{"compound": "V2AlC", "space_group": "P6_3/mmc, No. 194", "system": "Ga diffusing by the vacancy mechanism, substituting for Al, as a complex with a vacant Al site", "method": "PBEsol on r2SCAN geometries", "remark": "not checked against measurements; activation energies built on it missed their lab check", "in-plane migration barrier, (001) plane [eV]": 0.79, "highest saddle-point energy for solute jumps, relative to the most stable solute–vacancy pair [eV]": 0.64}
{"compound": "aminated monoclinic HfO2(001) with 3.8 × 10¹⁴ cm⁻² bridging NH2 and 3.8 × 10¹⁴ cm⁻² bridging OH", "system": "F atom (in F5W; bonded to W; accepting an H bond from N, accepting an H bond from O; one of 4 alike) of reacted WF6 (split into F5H2NW (with NH2 from the slab, on Hf and O) and F (on Hf)), coverage = 0.95/nm2", "method": "r2SCAN on r2SCAN+rVV10 geometries", "remark": "the surface is metastable, as it has a lower form; other products may be lower", "ground-state q_Bader(F) [e]": -0.69, "Bader charge of F with the core hole (hole charge included) [e]": 0.00, "increase in the adsorbate's Bader electron population with the core hole (an overestimate of the charge transfer)": 0.29, "highest minus lowest initial-state F 1s core-level shift (CLS) among like atoms [eV]": 0.29}
{"compound": "α-cristobalite SiO2(101) with single silanols (one OH per surface Si) at 4.9 per nm²", "system": "reaction O-Ti(C5H5)(NMe2)2* + O3 → O-Ti(NMe2)2(C5H5O3)* (oxidant's insertion; following O-H* + TiCp(NMe2)3 → O-Ti(C5H5)(NMe2)2* + HNMe2; the grafted Ti is bonded to one O of the surface), 1.63 nm² simulation cell", "method": "HSE06-D3(BJ)//r2SCAN+rVV10", "remark": "not checked against measurements; a higher saddle may lie on the way; one determinant describes ozone poorly", "apparent activation energy (TS relative to the separated reactants) [eV]": 0.10, "reverse activation energy [eV]": 1.09}
{"compound": "TS2 of ClO⁻-mediated oxidation of the Ge-Si bond in the GeH(SiH3)(OH)-SiH3 cluster (SiGe model) in aqueous solution", "system": "3 further explicit waters, etchant at 1 mol/L, multistep oxidation; at this point: Ge-O forms, Ge-Si breaks and O-Cl breaks", "method": "ωB97M-V/SMD//B3LYP-D4", "WBI(Ge–Si_leaving)": 0.77, "intrinsic atomic orbital (IAO) charge on the Ge center [e]": 0.40, "IAO partial charge of the leaving silicon atom [e]": 0.63, "Wiberg bond index of the forming Ge–O bond": 0.10}
{"compound": "WO2Cl2(g) + (CH3)3CNH2(g) → WO2((CH3)3CNH)Cl(g) + HCl(g)", "method": "transition-state theory with Eckart tunneling on PBE0-D3(BJ)//ωB97X-D3(BJ)", "remark": "the same calculation in ωB97M-V missed its lab check on rates", "decadic logarithm of the reaction rate constant in cm³ per molecule per second at 100 °C in the high-pressure limit": -19.1, "decadic logarithm of the reaction rate constant in cm³ per molecule per second at 200 °C in the high-pressure limit": -18.3, "decadic logarithm of the reaction rate constant in cm³ per molecule per second at 300 °C in the high-pressure limit": -17.8, "decadic logarithm of the reaction rate constant in cm³ per molecule per second at 400 °C in the high-pressure limit": -17.5}
{"compound": "hexagonal La2O3", "system": "F(O)-N(O) complex, q = -1, S = 1/2, at the O site with 6 La neighbors (avg. 2.73 Å) and the O site with 4 La neighbors (avg. 2.39 Å), approximately Cs symmetry", "method": "PBEsol on HSE06 geometries", "remark": "this charge is never the stable one; the defect's images may have set the spin's place", "total spin population on the F atoms [electrons]": 0.01, "total spin population on the La atoms [electrons]": 0.56, "total spin population on the N atoms [electrons]": 0.05, "total spin population on the O atoms [electrons]": 0.38}
{"compound": "clean (111) surface of rhodium", "system": "band of the antisymmetric Mo-O stretch of O bonded to Mo and Rh (one mode per cell) at the reacting site after the step MoO2Cl2 → MoO2Cl* + Cl*, slab model with a cell area of 1.0 nm²", "method": "PBEsol", "remark": "the product may have lower forms", "mean length of the bonds involved in the stretch [Å]": 1.765}
{"compound": "the gas-phase ion-pair formation e⁻ + ZrCl3(NMe2) → ZrCl3⁻ + NMe2⁺ (rearranged) + e⁻", "method": "r2SCAN-D4//ωB97X-D3(BJ)", "remark": "not checked against measurements; a ground state's spin is unsure", "0 K thermochemical threshold energy [eV]": 8.40}
{"compound": "aqueous cleavage of the Si-C bond of Si(OH)-CH2 at a corner of the cage Si4(CH2)6, whose other corners bear H (a cluster model of SiC) by acid hydrolysis with H3O⁺", "system": "3 additional explicit water molecules, 1 M etchant, dissociative pathway", "method": "LC-ωPBE-D3(BJ)/SMD//B3LYP-D4", "remark": "this method missed its lab check; the change with temperature is unreliable; probably too high, as the hydronium must stay beside the bond", "base-10 logarithm of the per-bond Eyring rate in s⁻¹ at 80 °C and an etchant concentration of 1 mol L⁻¹": -12.4, "base-10 logarithm of the per-bond Eyring rate in s⁻¹ at 160 °C and an etchant concentration of 1 mol L⁻¹": -9.5}
{"compound": "wurtzite BeO", "space_group": "P6_3mc, No. 186", "system": "Ar(i)", "method": "DD-RSH-CAM", "remark": "the carriers may be the host's own; a lower state may be missing; a charge may not be stable; the guest may have taken a host atom's site; this method missed its lab check", "most positive stable charge state [e]": 4}
{"compound": "P-for-Al substitution at the coincidence-type interphase boundary between (110)-oriented RuAl and (0001)-oriented Ti", "system": "lowest-energy site, 1 solute per 1.26 nm², 10:18 coincidence of surface cells, 5.3° rotation, Ti strained -2.2% and -4.2%", "method": "r2SCAN", "remark": "an idealized interface, with no sites tried inside the Ti", "shortest P–Ru interatomic distance involving the solute [Å]": 2.34, "shortest P–Ti interatomic distance involving the solute [Å]": 2.62, "shortest P–Al interatomic distance involving the solute [Å]": 2.91, "Voronoi atomic volume of segregated P [Å3]": 12.7}
{"compound": "h-BN", "space_group": "P63/mmc", "system": "C on B's site next to a vacancy of N, at the measured lattice, charge -1, spin 1/2, about C1 symmetry, nucleus: N with 3 B at 1.44 to 1.47 Å, 2.83 Å from the atom with the most spin", "method": "r2SCAN on HSE06 geometries", "remark": "this charge is never the stable one; in a test radical the isotropic part was over 25% off the all-electron value", "a_iso(¹⁴N) [MHz]": 1.58, "dipolar hyperfine coupling T of ¹⁴N (A∥ = A_iso + 2T) [MHz]": 1.63}
{"compound": "clean (110) surface of molybdenum", "system": "band of the antisymmetric C-H stretch of CH3 bonded to Si (2 modes per cell) at the reacting site after the step SiHMe3 → SiMe3* + H*, slab model with a cell area of 1.1 nm²", "method": "r2SCAN+rVV10", "remark": "such values missed their lab check in r2SCAN+rVV10; the product may have lower forms", "harmonic vibrational frequency (intensity-weighted average) [cm⁻¹]": 3085, "Morse estimate of the anharmonic vibrational wave number [cm⁻¹]": 2957, "ω_harm (D in place of H) [cm⁻¹]": 2281}
{"compound": "SiH2I2* → SiHI2* + H* on the Si-terminated NiSi2(111) surface with 7.8 CO/nm² preadsorbed", "system": "periodic surface cell of 1.15 square nanometres", "method": "rev-vdW-DF2", "remark": "this method missed its lab check on clean surfaces' barriers; the layer has a lower arrangement that the search missed; the surface itself rearranges; counts from the reactant's rearranged layer; the top may be too high, as its layer is in a higher form than the reactant's; the layer is metastable", "apparent activation barrier, referenced to the gas-phase reactant [eV]": 0.49}
{"compound": "(0001) face of beta-Si3N4 carrying 6.0 NH2 sites and 6.0 NH sites per nm²", "system": "band of the scissor of NH2 bonded to Si (4 modes per cell) at the reacting site before the step N-H* + Hf(MeCp)2Me(OMe) → N-Hf(MeCp)2(OMe)* + CH4, slab model with a cell area of 1.5 nm²", "method": "PBEsol", "remark": "not checked against measurements; rough, from few k-points", "absolute IR intensity A per cell (E ∥ surface, both directions summed) [km/mol]": 38}
{"compound": "Au_5 adsorbed on pristine rutile TiO2(110)", "system": "adsorbed without reacting with the surface", "method": "rev-vdW-DF2", "remark": "the same calculation in r2SCAN+rVV10 missed its lab check; depends on the slab's thickness", "energy of the non-flat (heaped or upright) geometry referenced to the flat-lying geometry [eV]": 0.14}